Calculated properties

According to DD-PBE0 on HSE06 geometries, the fluorine-vacancy pair (F(O)–V(Zr)) in zircon (ZrSiO₄) (charge 0, spin 1/2, about C1 symmetry, nucleus: O with 1 Si at 1.69 Å and 1 Zr at 2.41 Å, with the most spin) (remark: this charge is never the stable one) has an isotropic ¹⁷O HFCC of -40.4 MHz, an electron–nuclear dipolar coupling constant T for ¹⁷O (A∥ = A_iso + 2T) of -132 MHz, a ¹⁷O quadrupole coupling constant of -15.0 MHz and a ∫(ρ↑ − ρ↓) dV over the atom's Voronoi cell of 0.900 electrons.